Simulation summary

compound; space group; case; theory; remark; result
amorphous In-Ga-Zn-O (In:Ga:Zn = 2:1:1); -; Ga atom (bonded to 4 O at 1.80 to 1.91 Å), undefected host, quenched structure no. 3; r²SCAN; "such values missed their lab check; a learned potential made the glass"; "quadrupole coupling C_Q of ⁷¹Ga 21.5 MHz; field-gradient asymmetry η 0.63"
wurtzite ZnO with Mg on 33.3% of the cation sites; -; (0001) film at 0% biaxial strain, one quasi-random Zn32Mg16O48 cell, single domain; r2SCAN+rVV10; not checked against measurements; "piezoelectric constant e33 1.45 C/m²; piezoelectric constant e31 -0.66 C/m²; piezoelectric constant e15 -0.49 C/m²; piezoelectric constant e31,f of a clamped film -1.46 C/m²"
homogeneous gas-phase silylation step Zn(C2H5)2 + Si2H6 → Zn(C2H5)(SiH3) + SiH3CH2CH3; -; -; ωB97M-V//ωB97X-D3(BJ); not checked against measurements; activation enthalpy at 298 K (from separated reactants, singlet path) 133.9 kJ/mol
second transition state in the aqueous cleavage of the Si-Si bond of Si(SiH3)(CH3)(OH)-SiH3 (a cluster model of silicon with carbon) by water; -; "3 further explicit waters, in pure water, direct path with no adduct; at this point: 2 H transfers"; ωB97M-V/SMD//B3LYP-D4; -; "intrinsic atomic orbital charge on the central Si 1.41 e; intrinsic atomic orbital charge on the leaving Si -0.08 e"
amorphous SiO2 with 4.1 OH/nm²; -; "MoCl5 adsorbed on a full inhibitor layer of acetic acid (bound by AcOH + OH* → C2H3O2* + H2O; 3.4 per nm²), less one molecule per cell,, surface cell area 1.45 nm²"; transition-state theory on optB88-vdW//r2SCAN+rVV10; "not checked against measurements; one patch of a glass that a learned potential made; the slab has a lower form; with estimated vibrations"; "Arrhenius activation energy of molecular desorption (400 °C) 1.14 eV; log10 of the rate constant of molecular desorption in s⁻¹ (250 °C) 6.8; log10 of the rate constant of molecular desorption in s⁻¹ (400 °C) 9.2; log10 of the rate constant of molecular desorption in s⁻¹ (550 °C) 10.8"
clean copper (111) surface; -; "reaction [C4H6O2]H* + RuO4 → [C4H6O2]ORuO2(OH)* at a full inhibitor layer of butanoic acid (bound by nPrCOOH → C4H7O2* + ½ H2; 6.1 per nm²), surface cell area 1.48 nm²"; r2SCAN+rVV10; not checked against measurements; reaction energy (from the separated reactants to the adsorbed products) -1.52 eV
Ti5Si3(0001) slab with one P atom substituted at the Ti site 0.2 Å below its Si/Ti-terminated surface; -; P displaced from the lattice site after relaxation; BEEF-vdW on rescaled rev-vdW-DF2 geometries; the same calculation in rev-vdW-DF2 missed its lab check on pure metals; "substitution energy (P taken from gaseous PH3 minus 3/2 H2, Ti returned to solid Ti) -0.40 eV; segregation energy (from the like site 5.1 Å deep, negative if this site is favored) -1.55 eV"
one Al atom on free-standing monolayer 1H-MoTe2 with one Te vacancy in the upper face; -; at the transition state for passing through; r2SCAN+rVV10; -; deformation energy of the sheet 2.59 eV
ZrO2:La,F (P21/c monoclinic) with 12.5% cation-site La and 6.25% anion-site F; -; σ = 0, single SQS configuration, Zr28La4O60F4; r2SCAN+rVV10; -; "mean Bader charge of La 2.17 e; mean Bader charge of Zr 2.68 e; mean Bader charge of O -1.34 e; mean Bader charge of F -0.81 e"
ZrSiO4; I41/amd, no. 141; point defect P_Zr; r2SCAN with HSE06 band edges; "the host's gap may be too narrow; this method missed its lab check"; "transition level above valence band (+1/-1) 2.70 eV; transition level below conduction band (+1/-1) 3.75 eV"
S_O in free-standing monolayer SnO; -; -; HSE; "the defect holds the carrier little better than the perfect sheet does; an unsure charge correction; a charge is only barely stable; such values missed their lab check"; "transition level above valence band (-1/-2) 3.61 eV; transition level below conduction band (-1/-2) 0.38 eV; transition level relative to the vacuum level (-1/-2) -2.49 eV"
amorphous In-Ga-Zn-O (In:Ga:Zn = 3:1:1); -; "O atom (of a hydroxyl; neighbours In at 2.18 Å (which has 6 O), In at 2.30 Å (6 O), In at 2.42 Å (5 O); H at 0.972 Å; 0.97 Å from the defect) at interstitial H (charge -1; as a hydroxyl; nearest metals In at 2.7 Å, In at 2.8 Å, In at 2.9 Å, In at 3.0 Å and Zn at 3.1 Å)"; HSE06 on r2SCAN geometries; "such values missed their lab check; a learned potential made the glass; metals trap two of the electrons, and in HSE06 such forms are almost never as stable as charge +1; includes a lasting rearrangement of the glass"; "quadrupole coupling C_Q of ¹⁷O -6.75 MHz; field-gradient asymmetry η 0.27"
bare platinum(111) versus amorphous SiO2, OH coverage 4.1 nm⁻²; -; "initial uptake of MoCl5 after the inhibitor acetylacetone (enol) (100 Pa; a full layer wherever it stays), P_prec = 10 Pa"; transition-state theory on r2SCAN+rVV10 (no better than guessing on published processes); "this method missed its lab check on sticking probabilities; first steps on ideal surfaces, not a film's selectivity; one patch of a glass that a learned potential made; the slab has a lower form; this approach missed its lab check on selectivity; uptake on SiO2 may be too low"; "log10 of the uptake rate on Pt(111) over that on SiO2 (250 °C) -1.4; log10 of the uptake rate on Pt(111) over that on SiO2 (400 °C) -1.3; log10 of the uptake rate on Pt(111) over that on SiO2 (550 °C) -1.2"
dissociation of adsorbed C2H2 into 2 adsorbed CH on Ir(111) at a Si precoverage of 16.5 nm⁻²; -; supercell area of 1.03 nm²; RPBE//rev-vdW-DF2; "the surface itself rearranges; the layer has a lower arrangement that the search missed; the layer is metastable"; activation barrier from the adsorbed reactant 1.91 eV
Ge dangling bond back-bonded to three Ge atoms near the GeO2/Ge(001) interface; -; 1.5 Å into the Ge from interface 2, total charge 0, reaction: Ge• + HF → Ge-F + H; HISS; "one path at one site in one model; the released atom ends up bonded, not free; not checked against measurements"; "energy of the final state relative to the neutral dangling bond alone and HF in the gas 0.58 eV; reaction energy from separated reactants to separated products 1.69 eV"
dissociation of CHCHCHCHCH* into CHCHCHCCH* and H* on Si-terminated hexagonal MoSi2(10-11); -; -; harmonic transition-state theory on optB88-vdW//rev-vdW-DF2; the same calculation in rev-vdW-DF2 missed its lab check on barriers; "log10 of the forward rate constant in s⁻¹ (200 °C) 3.4; log10 of the forward rate constant in s⁻¹ (300 °C) 5.1; log10 of the forward rate constant in s⁻¹ (400 °C) 6.3; log10 of the backward rate constant in s⁻¹ (300 °C, per site at unit coverages) 3.6"
bare Ru(0001) substrate; -; ordered monolayer of the amine C12H27N (R-NH2 → RNH2*, R = dodecyl), grafting density 5.29 molecules/nm², 1 per simulation cell; BEEF-vdW on rev-vdW-DF2 geometries; "this kind of calculation missed its lab check; such changes were mostly too negative"; change in work function on coating -3.12 eV
monoclinic HfO2; -; point defect Fe_i, charge -1, spin 1/2, about C1 symmetry, nucleus: Hf with 7 O at 2.04 to 2.25 Å, 4.43 Å from the atom with the most spin; r2SCAN on HSE06 geometries; -; net spin on the atom (in its Voronoi cell) 0.006 electrons
the first transition state in the aqueous cleavage of the Ge-Si bond of Ge(SiH3)(OH)2-SiH3 (a cluster model of SiGe) by HF2⁻; -; "no further explicit waters, etchant at 1 mol/L, associative path; at this point: Ge-F forms"; ωB97M-V/SMD//B3LYP-D4; -; "Ge-Si Wiberg bond order (bond to the leaving group) 0.93; intrinsic atomic orbital charge on the central Ge 0.86 e; intrinsic atomic orbital charge on the leaving Si 0.41 e; Ge-F Wiberg bond order (forming bond) 0.08"
h-BN; P63/mmc, no. 194; point defect Ce_B; r2SCAN+rVV10; -; "Bader charge of the Ce atom (defect charge +1) 2.08 e; Bader charge of the Ce atom (defect charge 0) 1.87 e; Bader charge of the Ce atom (defect charge -1) 1.68 e"
ZrO2(-111) (monoclinic, hydroxylated, 4.5 bridging OH/nm²); -; gain peak (mostly the O-H stretch of weakly hydrogen-bonded OH bonded to two Zr) in the infrared difference spectrum (after less before, reacting groups only, field normal to the surface, 20 cm-1 line width) of the step O-H* + MoO2Cl2 → O-MoO2Cl* + HCl, 1.3 nm² surface cell; r2SCAN+rVV10; "such values missed their lab check in r2SCAN+rVV10; the product may have lower forms"; harmonic wavenumber 3682 cm-1
the gas-phase dissociation CH2F2⁺ → CH2F⁺ + F; -; -; ωB97M-V//ωB97X-D3(BJ); not checked against measurements; dissociation energy at 0 K 1.65 eV
gas-phase reaction NbO(NMe2)3 → NbO(NMe2)2 + NMe2; -; -; PBE0-D3(BJ); not checked against measurements; "bond dissociation enthalpy at 298 K 336.8 kJ/mol; reaction entropy at 298 K and 1 bar 193 J/(mol K)"
amorphous ternary oxide containing indium and gallium in a mole ratio of 1 to 1; -; "O atom (neighbours In at 2.19 Å (which has 4 O), In at 2.20 Å (5 O), In at 2.21 Å (6 O), In at 2.24 Å (5 O); 2.76 Å from the defect) at an O vacancy (charge 0; the missing O was bonded to 2 In and 1 Ga; nearest metals Ga at 1.7 Å, In at 1.9 Å, In at 2.0 Å, Ga at 3.7 Å and In at 3.7 Å)"; HSE06 on r2SCAN geometries; "such values missed their lab check; a learned potential made the glass; the structure isn't a minimum in HSE06"; "quadrupole coupling C_Q of ¹⁷O 1.79 MHz; field-gradient asymmetry η 0.28"